{"formula": "amorphous Ga-Zn oxide (Ga:Zn = 1:2)", "case": "O atom (bonded to 1 Ga and 2 Zn at 1.86 to 1.94 Å), defect-free, quenched sample 7", "xc": "r2SCAN meta-GGA", "remark": "such values missed their lab check; a learned potential made the glass", "C_Q(¹⁷O) [MHz]": 4.98, "asymmetry parameter of the nuclear quadrupole interaction": 0.15}
{"formula": "am-In2O3", "case": "O atom (bonded to 4 In; 3.46 Å from the defect) at an O vacancy (charge +2; the missing O was bonded to 3 In; nearest metals In at 2.1 Å, In at 2.2 Å, In at 2.4 Å, In at 2.8 Å and In at 3.3 Å)", "xc": "LAK on r2SCAN geometries", "remark": "such values missed their lab check; a learned potential made the glass", "C_Q(¹⁷O) [MHz]": -2.94}
{"formula": "amorphous In-Ga-Zn oxide (In:Ga:Zn = 2:1:2)", "case": "O atom (bonded to 2 In, 1 Ga and 1 Zn; 2.82 Å from the defect) at an O vacancy (charge +2; the missing O was bonded to 2 In, 1 Ga and 1 Zn; nearest metals Ga at 1.6 Å, Zn at 2.1 Å, In at 2.6 Å, In at 2.8 Å and Zn at 3.4 Å)", "xc": "r2SCAN meta-GGA", "remark": "such values missed their lab check; a learned potential made the glass", "C_Q(¹⁷O) [MHz]": -2.54, "asymmetry parameter of the nuclear quadrupole interaction": 0.26}
{"formula": "amorphous indium gallium zinc oxide with an atomic ratio of In:Ga:Zn = 2:3:1", "case": "O atom (bonded to 2 In and 2 Ga; 2.82 Å from the defect) at an O vacancy (charge 0; the missing O was bonded to 2 In and 2 Ga; nearest metals Ga at 1.6 Å, In at 1.8 Å, In at 2.5 Å, Ga at 2.8 Å and Zn at 2.9 Å)", "xc": "r2SCAN meta-GGA", "remark": "such values missed their lab check; a learned potential made the glass", "C_Q(¹⁷O) [MHz]": -2.91, "asymmetry parameter of the nuclear quadrupole interaction": 0.88}
{"formula": "amorphous In-Ga-Zn oxide (In:Ga:Zn = 1:4:1)", "case": "O atom (bonded to 2 In and 2 Ga; 3.29 Å from the defect) at an O vacancy holding one H (charge +1; as H on metal; the missing O was bonded to 1 In, 1 Ga and 2 Zn; nearest metals Zn at 1.9 Å, Zn at 1.9 Å, In at 2.2 Å, Ga at 2.5 Å and Ga at 3.6 Å)", "xc": "r2SCAN meta-GGA", "remark": "such values missed their lab check; a learned potential made the glass", "C_Q(¹⁷O) [MHz]": -2.47, "asymmetry parameter of the nuclear quadrupole interaction": 0.83}
{"formula": "amorphous In-Ga-Zn oxide (In:Ga:Zn = 2:1:1)", "case": "O atom (bonded to 3 In and 1 Zn; 2.61 Å from the defect) at interstitial H (charge -1; as H on metal; nearest metals In at 1.8 Å, Ga at 1.9 Å, Ga at 2.7 Å, Ga at 3.2 Å and In at 3.2 Å)", "xc": "LAK on r2SCAN geometries", "remark": "such values missed their lab check; a learned potential made the glass; the structure isn't a minimum in HSE06; usually not the lowest form at this charge; includes a lasting rearrangement of the glass", "C_Q(¹⁷O) [MHz]": 2.27}
{"formula": "amorphous indium zinc oxide with an atomic In:Zn ratio of 2:1", "case": "O atom (bonded to 3 In; 3.25 Å from the defect) at interstitial H (charge -1; as a hydroxyl; nearest metals Zn at 2.5 Å, Zn at 2.6 Å, In at 2.7 Å, In at 2.8 Å and In at 2.9 Å)", "xc": "LAK on r2SCAN geometries", "remark": "such values missed their lab check; a learned potential made the glass; metals trap two of the electrons, and in HSE06 such forms are almost never as stable as charge +1; includes a lasting rearrangement of the glass", "C_Q(¹⁷O) [MHz]": 3.46}
{"formula": "amorphous indium gallium zinc oxide with an atomic ratio of In:Ga:Zn = 1:1:4", "case": "O atom (of a hydroxyl; neighbours Zn at 1.99 Å (which has 4 O), In at 2.17 Å (6 O), Ga at 2.27 Å (5 O); H at 0.982 Å; 0.98 Å from the defect) at interstitial H (charge +1; as a hydroxyl; nearest metals Zn at 2.3 Å, Ga at 2.6 Å, Ga at 2.7 Å, In at 2.9 Å and Zn at 2.9 Å)", "xc": "LAK on r2SCAN geometries", "remark": "such values missed their lab check; a learned potential made the glass", "C_Q(¹⁷O) [MHz]": -5.23, "asymmetry parameter of the nuclear quadrupole interaction": 0.44}
{"formula": "am-Ga2O3", "case": "O atom (bonded to 3 Ga; 3.28 Å from the defect) at an O vacancy (charge +2; the missing O was bonded to 3 Ga; nearest metals Ga at 1.8 Å, Ga at 2.5 Å, Ga at 2.5 Å, Ga at 2.5 Å and Ga at 3.1 Å)", "xc": "LAK on r2SCAN geometries", "remark": "such values missed their lab check; a learned potential made the glass; includes a lasting rearrangement of the glass", "C_Q(¹⁷O) [MHz]": 5.02}
{"formula": "amorphous In-Ga-Zn oxide (In:Ga:Zn = 4:1:1)", "case": "O atom (bonded to 3 In and 1 Zn; 3.93 Å from the defect) at interstitial H (charge -1; as a hydroxyl; nearest metals Zn at 2.5 Å, In at 2.5 Å, In at 2.7 Å, In at 2.8 Å and In at 3.0 Å)", "xc": "LAK on r2SCAN geometries", "remark": "such values missed their lab check; a learned potential made the glass; metals trap two of the electrons, and in HSE06 such forms are almost never as stable as charge +1; includes a lasting rearrangement of the glass", "C_Q(¹⁷O) [MHz]": 2.29}
{"formula": "amorphous gallium zinc oxide with an atomic Ga:Zn ratio of 2:1", "case": "O atom (bonded to 2 Ga and 1 Zn; 3.62 Å from the defect) at interstitial H (charge +1; as a hydroxyl; nearest metals Ga at 2.3 Å, Zn at 2.5 Å, Zn at 2.5 Å, Ga at 2.9 Å and Ga at 3.1 Å)", "xc": "LAK on r2SCAN geometries", "remark": "such values missed their lab check; a learned potential made the glass", "C_Q(¹⁷O) [MHz]": 4.21}
{"formula": "amorphous indium gallium oxide with an atomic In:Ga ratio of 2:1", "case": "O atom (bonded to 3 In; 3.15 Å from the defect) at an O vacancy holding one H (charge -1; as H on metal; the missing O was bonded to 2 In and 1 Ga; nearest metals Ga at 1.9 Å, In at 2.1 Å, In at 2.3 Å, In at 3.2 Å and Ga at 3.3 Å)", "xc": "LAK on r2SCAN geometries", "remark": "such values missed their lab check; a learned potential made the glass; metals trap two of the electrons, and in HSE06 such forms are almost never as stable as charge +1", "C_Q(¹⁷O) [MHz]": 3.01}
{"formula": "amorphous In-Ga-Zn oxide (In:Ga:Zn = 3:2:1)", "case": "O atom (bonded to 3 In; to 4 In without the defect; 3.94 Å from the defect) at interstitial H (charge +1; as a hydroxyl; nearest metals Ga at 2.5 Å, In at 2.7 Å, Zn at 2.8 Å, Ga at 3.1 Å and In at 3.1 Å)", "xc": "r2SCAN meta-GGA", "remark": "such values missed their lab check; a learned potential made the glass; includes a lasting rearrangement of the glass", "C_Q(¹⁷O) [MHz]": 4.36, "asymmetry parameter of the nuclear quadrupole interaction": 0.27}
{"formula": "amorphous In-Ga-Zn oxide (In:Ga:Zn = 1:3:6)", "case": "O atom (bonded to 1 Ga and 3 Zn at 1.94 to 2.10 Å), defect-free, quenched sample 6", "xc": "r2SCAN meta-GGA", "remark": "such values missed their lab check; a learned potential made the glass", "C_Q(¹⁷O) [MHz]": 5.78, "asymmetry parameter of the nuclear quadrupole interaction": 0.50}
{"formula": "amorphous indium gallium oxide with an atomic In:Ga ratio of 1:5", "case": "O atom (bonded to 3 Ga at 1.86 to 2.32 Å), defect-free, melt-quenched sample 5", "xc": "r2SCAN meta-GGA", "remark": "such values missed their lab check; a learned potential made the glass; the sign means little, as η is near 1", "C_Q(¹⁷O) [MHz]": 4.97, "asymmetry parameter of the nuclear quadrupole interaction": 0.94}
{"formula": "amorphous Ga-Zn oxide (Ga:Zn = 1:5)", "case": "O atom (bonded to 4 Zn; 2.99 Å from the defect) at interstitial H (charge +1; as a hydroxyl; nearest metals Zn at 2.5 Å, Zn at 2.5 Å, Zn at 2.6 Å, Zn at 2.8 Å and Zn at 2.9 Å)", "xc": "r2SCAN meta-GGA", "remark": "such values missed their lab check; a learned potential made the glass; includes a lasting rearrangement of the glass", "C_Q(¹⁷O) [MHz]": 2.04, "asymmetry parameter of the nuclear quadrupole interaction": 0.84}
{"formula": "amorphous gallium zinc oxide with an atomic Ga:Zn ratio of 5:1", "case": "O atom (bonded to 2 Ga and 1 Zn; 3.83 Å from the defect) at interstitial H (charge +1; as a hydroxyl; nearest metals Ga at 2.5 Å, Ga at 2.6 Å, Ga at 3.1 Å, Ga at 3.4 Å and Ga at 3.5 Å)", "xc": "r2SCAN meta-GGA", "remark": "such values missed their lab check; a learned potential made the glass", "C_Q(¹⁷O) [MHz]": 5.20, "asymmetry parameter of the nuclear quadrupole interaction": 0.31}
{"formula": "amorphous Ga-Zn oxide (Ga:Zn = 1:1)", "case": "O atom (bonded to 2 Ga and 2 Zn; to 2 Ga and 1 Zn without the defect; 3.75 Å from the defect) at interstitial H (charge -1; as H on metal; nearest metals Ga at 1.5 Å, Zn at 2.1 Å, Ga at 2.7 Å, Zn at 2.9 Å and Ga at 3.1 Å)", "xc": "LAK on r2SCAN geometries", "remark": "such values missed their lab check; a learned potential made the glass; usually not the lowest form at this charge; includes a lasting rearrangement of the glass", "C_Q(¹⁷O) [MHz]": 2.87}
{"formula": "a-InGaZnO4 (cooling rate 3 K/ps)", "case": "O atom (bonded to 1 In and 3 Zn; 3.99 Å from the defect) at an O vacancy holding one H (charge -1; as H on metal; the missing O was bonded to 2 In and 2 Zn; nearest metals In at 1.7 Å, Zn at 1.9 Å, In at 2.1 Å, Zn at 2.4 Å and Ga at 3.4 Å)", "xc": "r2SCAN meta-GGA", "remark": "such values missed their lab check; a learned potential made the glass; it may ionize in a larger cell; metals trap two of the electrons, and in HSE06 such forms are almost never as stable as charge +1", "C_Q(¹⁷O) [MHz]": -2.49, "asymmetry parameter of the nuclear quadrupole interaction": 0.81}
{"formula": "amorphous In-Zn oxide (In:Zn = 1:1)", "case": "O atom (bonded to 4 In at 2.11 to 2.27 Å) (the higher in coupling of 2 such), defect-free, quenched sample 6", "xc": "HSE06 on r2SCAN geometries", "remark": "such values missed their lab check; a learned potential made the glass", "C_Q(¹⁷O) [MHz]": 2.03}
{"formula": "amorphous In-Ga oxide (In:Ga = 1:2)", "case": "O atom (bonded to 3 Ga at 1.88 to 1.93 Å), defect-free, quenched sample 7", "xc": "r2SCAN meta-GGA", "remark": "such values missed their lab check; a learned potential made the glass", "C_Q(¹⁷O) [MHz]": 6.42, "asymmetry parameter of the nuclear quadrupole interaction": 0.26}
{"formula": "amorphous indium gallium oxide with an atomic In:Ga ratio of 3:1", "case": "O atom (bonded to 4 In at 2.08 to 2.25 Å), defect-free, melt-quenched sample 5", "xc": "HSE06 on r2SCAN geometries", "remark": "such values missed their lab check; a learned potential made the glass; the sign means little, as η is near 1", "C_Q(¹⁷O) [MHz]": 2.34}
{"formula": "amorphous In-Ga-Zn oxide (In:Ga:Zn = 3:1:1)", "case": "O atom (bonded to 4 In; 2.93 Å from the defect) at an O vacancy (charge +2; the missing O was bonded to 2 In and 1 Ga; nearest metals Ga at 2.1 Å, In at 2.2 Å, In at 2.3 Å, In at 3.2 Å and Zn at 3.3 Å)", "xc": "LAK on r2SCAN geometries", "remark": "such values missed their lab check; a learned potential made the glass; includes a lasting rearrangement of the glass", "C_Q(¹⁷O) [MHz]": 1.78}
{"formula": "amorphous indium gallium oxide with an atomic In:Ga ratio of 1:1", "case": "O atom (bonded to 2 In and 1 Ga; 2.97 Å from the defect) at interstitial H (charge +1; as a hydroxyl; nearest metals Ga at 2.5 Å, In at 2.7 Å, In at 2.7 Å, Ga at 2.8 Å and In at 3.1 Å)", "xc": "LAK on r2SCAN geometries", "remark": "such values missed their lab check; a learned potential made the glass", "C_Q(¹⁷O) [MHz]": 4.22}
{"formula": "amorphous In-Ga-Zn oxide (In:Ga:Zn = 1:2:1)", "case": "O atom (bonded to 1 In and 2 Ga; 1.79 Å from the defect) at interstitial H (charge +1; as a hydroxyl; nearest metals Zn at 2.4 Å, Ga at 2.4 Å, In at 2.6 Å, In at 2.6 Å and In at 2.7 Å)", "xc": "HSE06 on r2SCAN geometries", "remark": "such values missed their lab check; a learned potential made the glass", "C_Q(¹⁷O) [MHz]": 5.29}
{"formula": "amorphous indium zinc oxide with an atomic In:Zn ratio of 1:5", "case": "O atom (bonded to 5 Zn at 2.02 to 2.16 Å), defect-free, melt-quenched sample 5", "xc": "r2SCAN meta-GGA", "remark": "such values missed their lab check; a learned potential made the glass", "C_Q(¹⁷O) [MHz]": 2.28, "asymmetry parameter of the nuclear quadrupole interaction": 0.54}
{"formula": "amorphous In-Ga-Zn oxide (In:Ga:Zn = 10:1:1)", "case": "O atom (bonded to 4 In; 3.25 Å from the defect) at interstitial H (charge -1; as a hydroxyl; nearest metals In at 2.7 Å, In at 2.8 Å, In at 2.8 Å, In at 3.0 Å and In at 3.0 Å)", "xc": "HSE06 on r2SCAN geometries", "remark": "such values missed their lab check; a learned potential made the glass; metals trap two of the electrons, and in HSE06 such forms are almost never as stable as charge +1; includes a lasting rearrangement of the glass", "C_Q(¹⁷O) [MHz]": 3.93}
{"formula": "amorphous In-Zn oxide (In:Zn = 1:3)", "case": "O atom (bonded to 2 In and 2 Zn; 3.80 Å from the defect) at an O vacancy holding one H (charge -1; as H on metal; the missing O was bonded to 1 In and 3 Zn; nearest metals Zn at 1.9 Å, Zn at 2.0 Å, Zn at 2.1 Å, In at 2.2 Å and Zn at 3.1 Å)", "xc": "LAK on r2SCAN geometries", "remark": "such values missed their lab check; a learned potential made the glass; it may ionize in a larger cell; metals trap two of the electrons, and in HSE06 such forms are almost never as stable as charge +1", "C_Q(¹⁷O) [MHz]": 3.30}